compound, space group, theory, theoretical minimum direct energy gap [eV]
lanthanum manganese titanium oxide La4Mn3TiO12, "P-1, #2", HSE06, 1.71